formula; space group; case; theory; remark; result
Nb3CoFe2; P4/mmm; -; PBEsol+SOC; -; magnetization M 0.59 μB per atom
TiZnBi; I4/mmm; -; PET-MAD-S 1.6 (machine-learned potential); without LO-TO splitting; highest optical phonon frequency at Γ 253 cm^-1
C₂H₄N₄; P2₁/c; pressurized to 1.5 GPa; rVV10; -; theoretical band gap 4.64 eV
Ba₄Si₂N₄Br₂ICl; P1; constrained to the Ba₄C₂N₄Br₂ICl lattice; HSE; -; theoretical Eg (direct) 3.679 eV